Calculated properties

Compound & System & Method & Remark & Smallest r(Sb–Cu) to a substrate atom [Å] & Longest Sb–Cu(surf) bond length [Å] & Height h above the top non-H atom of the adsorbate-free slab [Å] \\
\hline
uncovered (111) face of copper & Sb atom (bonded to 3 Cu of the surface) of reacted SbBr3 (split into Sb (on Cu) and 3 × Br (on Cu)), θ = 1.14 nm⁻² & r2SCAN+rVV10 & other products may be lower & 2.49 & 2.55 & 2.0 \\